Computed values

When monoclinic CaGe₂O₅ is calculated with Boltzmann transport at a constant relaxation time (r²SCAN's bands fitted to HSE06's, with spin-orbit coupling), the n-type PF_best/PF_worst at 600 K and the optimal doping for the best axis is 1.1, the ratio of the maximum p-type power factor along the best axis to the worst-axis power factor at the same carrier concentration and 600 K is 5.8 and the N_v*K* (p = 10²¹ cm⁻³, T = 600 K) is 1.1.